Simulation summary

Q: What does r2SCAN give for a free-standing 0.74 nm thick (10-11) film of VSi2 (space group P6222) (16 atomic layers, both faces Si-terminated and cut 0.60 Å above the next Si layer) (remark: not checked against measurements; magnetic here, unlike the bulk, perhaps spuriously)?
A: The excess energy over the bulk crystal (0 K, surplus atoms referred to diamond Si) is 0.465 eV/atom and the excess energy per nominal surface area (0 K, surplus atoms referred to diamond Si) is 2.21 J/m².

Q: What does PBEsol on rescaled r²SCAN geometries give for a free-standing 1.36 nm diameter [010] nanowire of palladium monosilicide (space group No. 62) (34 atoms per unit cell, composition Pd₁₇Si₁₇) (remark: not checked against measurements)?
A: The excess energy over the bulk crystal (0 K) is 0.484 eV/atom and the excess energy per nominal surface area (0 K) is 1.81 J/m².

Q: What does PBEsol on rescaled r²SCAN geometries give for a free-standing 3.03 nm thick (0001) film of TaN (space group P-6m2) (21 atomic layers, both faces Ta-terminated) (remark: not checked against measurements)?
A: The excess energy over the bulk crystal (0 K, surplus atoms referred to Ta metal) is 0.150 eV/atom and the excess energy per nominal surface area (0 K, surplus atoms referred to Ta metal) is 3.41 J/m².

Q: What does RPBE on rescaled r²SCAN geometries give for a free-standing 0.83 nm thick (101) film of zirconium trialuminide (space group No. 139) (D0₂₃, 17 atomic layers, symmetric Al termination, cleaved 0.49 Å above the next Al plane) (remark: not checked against measurements)?
A: The excess energy over the bulk crystal (0 K, surplus atoms referred to Al metal) is 0.438 eV/atom and the excess energy per nominal surface area (0 K, surplus atoms referred to Al metal) is 1.65 J/m².

Task: estimate the RPBE on rescaled PBEsol geometries result for a free-standing 0.49 nm thick (110) film of nickel (space group No. 225) (4-atomic-layer-thick film) (remark: not checked against measurements).
Answer: excess energy over the bulk crystal (0 K) 0.566 eV/atom and excess energy per nominal surface area (0 K) 2.03 J/m²

Q: What does PBEsol on rescaled r²SCAN geometries give for a free-standing 0.44 nm thick (10-10) film of Pd-Al compound Pd₂Al₃ (space group No. 164) (4 atomic planes, top and bottom surfaces terminated by aluminum) (remark: not checked against measurements)?
A: The excess energy over the bulk crystal (0 K, surplus atoms referred to Al metal) is 0.656 eV/atom and the excess energy per nominal surface area (0 K, surplus atoms referred to Al metal) is 1.46 J/m².

Task: estimate the PBEsol on rescaled r²SCAN geometries result for a free-standing 0.61 nm diameter [0001] nanowire of Cu-Al compound Cu₂Al₃ (space group No. 164) (10 atoms per unit cell, composition Al₆Cu₄) (remark: not checked against measurements; partly reconstructed from the ideal cut).
Answer: excess energy over the bulk crystal (0 K) 0.928 eV/atom and excess energy per nominal surface area (0 K) 1.56 J/m²

Q: What does r2SCAN give for a free-standing 1.1 nm thick (001) film of zirconium disilicide (space group No. 63) (6-atomic-layer-thick film) (remark: not checked against measurements)?
A: The excess energy over the bulk crystal (0 K) is 0.293 eV/atom and the excess energy per nominal surface area (0 K) is 1.54 J/m².

Task: estimate the r2SCAN result for a free-standing 1.32 nm diameter [100] nanowire of Sc-Al compound ScAl (space group No. 221) (24 atoms per unit cell, composition Al₁₂Sc₁₂) (remark: not checked against measurements; magnetic here, unlike the bulk, perhaps spuriously).
Answer: excess energy over the bulk crystal (0 K) 0.559 eV/atom and excess energy per nominal surface area (0 K) 1.54 J/m²

Task: estimate the r2SCAN result for a free-standing 0.42 nm thick (110) film of purple plague (space group No. 225) (2-atomic-layer-thick film) (remark: not checked against measurements).
Answer: excess energy over the bulk crystal (0 K) 0.667 eV/atom and excess energy per nominal surface area (0 K) 1.26 J/m²

Q: What does RPBE on rescaled r²SCAN geometries give for a free-standing 1.95 nm thick (100) film of TiSi (space group Pnma) (24 atomic layers, both faces Ti-terminated and cut 0.86 Å above the next Si layer) (remark: not checked against measurements)?
A: The excess energy over the bulk crystal (0 K) is 0.205 eV/atom and the excess energy per nominal surface area (0 K) is 2.13 J/m².

Task: estimate the r2SCAN result for a free-standing 1.65 nm diameter [100] nanowire of NbAs (space group I41md) (42 atoms per repeat, as Nb21As21) (remark: not checked against measurements; partly reconstructed from the ideal cut; magnetic here, unlike the bulk, perhaps spuriously).
Answer: excess energy over the bulk crystal (0 K) 0.523 eV/atom and excess energy per nominal surface area (0 K) 1.95 J/m²